SiOCH, modeled as methylated amorphous SiO$_{2}$ with 2.8 Si-CH$_{3}$ and 1.4 OH per nm², HfCl4 adsorbed on a full inhibitor layer of (dimethylamino)trimethylsilane (bound by SiMe3(NMe2) + H* → SiC3H9* + C2H7N; 0.7 per nm²), 1.45 nm² cell; r2SCAN+rVV10 (remark: not checked against measurements; one patch of a glass that a learned potential made; the slab may have a lower form); molecular adsorption energy (negative if bound): -0.45 eV
Heusler YPd$_{2}$Pb (space group Fm$\bar{3}$m), r2SCAN structure; r2SCAN + SOC (remark: the lattice has imaginary phonons at 295 K in one or more functionals); mean Fermi velocity: 6.31 ×10⁵ m/s
F-43m SiGe containing 2.2×10²⁰ cm⁻³ of Bi_Ge defects (0.926% of Ge sites), ordered alloy, periodic array of neutral dopants, at the undoped r2SCAN lattice, no spin-orbit coupling; TASK on r2SCAN geometries (remark: not checked against measurements); shift of the valence band edge on doping (aligned at the host's cores): -0.010 eV; spectral weight kept by the valence band edge: 100 %; share of the valence band edge on Bi: 0.6 %; shift of the conduction band edge on doping (aligned at the host's cores): -0.043 eV; spectral weight kept by the conduction band edge: 95 %; share of the conduction band edge on Bi: 2.7 %
Al-terminated γ-TiAl(110) bearing a NO adlayer, 1.37 nm² cell; rev-vdW-DF2 (remark: not checked against measurements; at best metastable in rev-vdW-DF2); mean adsorption energy per adsorbate (negative if bound) (4.4 per nm²): -3.43 eV; mean adsorption energy per adsorbate (negative if bound) (9.5 per nm²): -3.02 eV
Mn(C$_{3}$H$_{4}$N$_{2}$)(OH)(H$_{2}$O)$_{4}$⁺ (aq), octahedral, sextet, ligand bound by 1 ring N, protonated at ring N; ligand, in any protonation state: pyrazole; ωB97M-V/SMD//B3LYP-D4 with no outer waters; intrinsic atomic orbital charge on Mn: 1.43 e; intrinsic atomic orbital charge on the pyrazole ligand: 0.05 e; mean intrinsic atomic orbital charge per water ligand: 0.07 e; intrinsic atomic orbital charge on the hydroxide ligand: -0.77 e; intrinsic atomic orbital charge on the most positive H: 0.429 e; spin population on Mn: 4.79
amorphous InGaZnO4, O atom (bonded to 2 In, 1 Ga and 1 Zn at 1.86 to 2.34 Å), defect-free, quenched sample 6; r2SCAN with semicore states (remark: such values missed their lab check; a learned potential made the glass); quadrupole coupling C_Q of ¹⁷O: -3.55 MHz
CH$_{3}$CH$_{2}$O* on Ru(0001) at an EtCp precoverage of 1.9 nm⁻², 1.59 nm² cell; r2SCAN+rVV10//rev-vdW-DF2 (remark: the same calculation in rev-vdW-DF2 missed its lab check on clean surfaces); formation energy (against CH4(g), H2O(g) and H2(g)): 0.93 eV
dissociative electron attachment to gas-phase GaCl(OH)$_{2}$ producing GaCl(OH)⁻ and OH; PBE0-D3(BJ)//ωB97X-D3(BJ) (remark: not checked against measurements); thermochemical threshold energy at 0 K: 1.55 eV